PET-MAD-S 1.6 (machine-learned potential) run on Mg3PdGa2Al3 (P-62m) finished: elastic constant C44 = 38.13 GPa, Poisson's ratio (Voigt–Reuss–Hill average) = 0.314, polycrystalline longitudinal sound velocity = 5.094 km s⁻¹, polycrystalline transverse sound velocity = 2.650 km s⁻¹, Debye temperature derived from elastic moduli = 338.8 K
PET-OMat-S (machine-learned potential) run on WC-type molybdenum monocarbide finished: elastic constant C44 = 212.4 GPa, Poisson's ratio (Voigt–Reuss–Hill average) = 0.230, polycrystalline longitudinal sound velocity = 8.694 km s⁻¹, polycrystalline transverse sound velocity = 5.147 km s⁻¹, Debye temperature derived from elastic moduli = 777.7 K [measured: MoC (hexagonal): Poisson's ratio = 0.204; MoC (phase not stated): Debye temperature = 620 K]
MACE-MPA-0 (machine-learned potential) run on ordered HgS0.75Se0.25 (P-4m2) finished: elastic constant C44 = 20.96 GPa, Poisson's ratio (Voigt–Reuss–Hill average) = 0.363, polycrystalline longitudinal sound velocity = 2.990 km s⁻¹, polycrystalline transverse sound velocity = 1.388 km s⁻¹, Debye temperature derived from elastic moduli = 153.1 K
SevenNet-0 (machine-learned potential) run on Pb2CdTe3 (I4/mmm) finished: elastic constant C44 = 1.97 GPa, Poisson's ratio (Voigt–Reuss–Hill average) = 0.334, polycrystalline longitudinal sound velocity = 2.399 km s⁻¹, polycrystalline transverse sound velocity = 1.197 km s⁻¹, Debye temperature derived from elastic moduli = 124.0 K
SevenNet-l3i5 (machine-learned potential) run on Cu3FePdNi3 (P4mm) finished: elastic constant C44 = 90.71 GPa, Poisson's ratio (Voigt–Reuss–Hill average) = 0.350, polycrystalline longitudinal sound velocity = 4.619 km s⁻¹, polycrystalline transverse sound velocity = 2.221 km s⁻¹, Debye temperature derived from elastic moduli = 325.6 K
MACE-MPA-0 (machine-learned potential) run on Ti4WN5 (I4/mmm) finished: elastic constant C44 = 61.34 GPa, Poisson's ratio (Voigt–Reuss–Hill average) = 0.317, polycrystalline longitudinal sound velocity = 7.414 km s⁻¹, polycrystalline transverse sound velocity = 3.836 km s⁻¹, Debye temperature derived from elastic moduli = 599.8 K
PET-MAD-S 1.6 (machine-learned potential) run on Be2Mg3SSe4 (I-4m2) finished: elastic constant C44 = 29.24 GPa, Poisson's ratio (Voigt–Reuss–Hill average) = 0.299, polycrystalline longitudinal sound velocity = 5.293 km s⁻¹, polycrystalline transverse sound velocity = 2.833 km s⁻¹, Debye temperature derived from elastic moduli = 337.9 K
PET-OMat-S (machine-learned potential) run on Gd3Si2 (P4/mbm) finished: elastic constant C44 = 48.09 GPa, Poisson's ratio (Voigt–Reuss–Hill average) = 0.252, polycrystalline longitudinal sound velocity = 3.751 km s⁻¹, polycrystalline transverse sound velocity = 2.161 km s⁻¹, Debye temperature derived from elastic moduli = 246.7 K
PET-OMAD-S (machine-learned potential) run on Sc3Cu2Li (P4/mmm) finished: elastic constant C44 = 40.61 GPa, Poisson's ratio (Voigt–Reuss–Hill average) = 0.271, polycrystalline longitudinal sound velocity = 4.716 km s⁻¹, polycrystalline transverse sound velocity = 2.642 km s⁻¹, Debye temperature derived from elastic moduli = 335.2 K
SevenNet-0 (machine-learned potential) run on MnPd2PtNi4 (P4/mmm) finished: elastic constant C44 = 85.72 GPa, Poisson's ratio (Voigt–Reuss–Hill average) = 0.345, polycrystalline longitudinal sound velocity = 4.798 km s⁻¹, polycrystalline transverse sound velocity = 2.336 km s⁻¹, Debye temperature derived from elastic moduli = 333.9 K
SevenNet-l3i5 (machine-learned potential) run on Ru3IrNiAl5 (P4mm) finished: elastic constant C44 = 47.88 GPa, Poisson's ratio (Voigt–Reuss–Hill average) = 0.365, polycrystalline longitudinal sound velocity = 5.737 km s⁻¹, polycrystalline transverse sound velocity = 2.649 km s⁻¹, Debye temperature derived from elastic moduli = 373.6 K
DFT (r2SCAN) run on RhSi2 (Fm-3m) finished: elastic constant C44 = 30.04 GPa, Poisson's ratio (Voigt–Reuss–Hill average) = 0.449, polycrystalline longitudinal sound velocity = 5.794 km s⁻¹, polycrystalline transverse sound velocity = 1.756 km s⁻¹, Debye temperature derived from elastic moduli = 241.6 K
PET-OMat-S (machine-learned potential) run on Ba2ZnAg3Sn4 (P-4m2) finished: elastic constant C44 = 8.33 GPa, Poisson's ratio (Voigt–Reuss–Hill average) = 0.373, polycrystalline longitudinal sound velocity = 3.058 km s⁻¹, polycrystalline transverse sound velocity = 1.377 km s⁻¹, Debye temperature derived from elastic moduli = 153.5 K
MACE-MPA-0 (machine-learned potential) run on Ti3MoCo2 (P-3m1) finished: elastic constant C44 = 67.03 GPa, Poisson's ratio (Voigt–Reuss–Hill average) = 0.343, polycrystalline longitudinal sound velocity = 6.145 km s⁻¹, polycrystalline transverse sound velocity = 3.001 km s⁻¹, Debye temperature derived from elastic moduli = 416.6 K
DFT (PBEsol) run on CoNiMn2 (P-6m2) finished: elastic constant C44 = 133.3 GPa, Poisson's ratio (Voigt–Reuss–Hill average) = 0.298, polycrystalline longitudinal sound velocity = 7.132 km s⁻¹, polycrystalline transverse sound velocity = 3.826 km s⁻¹, Debye temperature derived from elastic moduli = 587.4 K
PET-OMat-S (machine-learned potential) run on Cr6AlSi (P4/mmm) finished: elastic constant C44 = 117.6 GPa, Poisson's ratio (Voigt–Reuss–Hill average) = 0.212, polycrystalline longitudinal sound velocity = 6.946 km s⁻¹, polycrystalline transverse sound velocity = 4.198 km s⁻¹, Debye temperature derived from elastic moduli = 595.9 K